Computed values

(110) Ir1 Rh1 Si1 Zn1 surface [F-43m, No. 216], film 6.3 angstroms in thickness by DFT (LDA) (remark: doubtful) => density of states within about 0.2 eV of the Fermi level 0.484 states/eV per atom
(100) Cu1 Ga1 Pt2 Sr1 surface [I-4m2, No. 119], film 6.3 angstroms in thickness by DFT-HSE06 (remark: doubtful) => density of states within about 0.2 eV of the Fermi level 0.250 states/eV per atom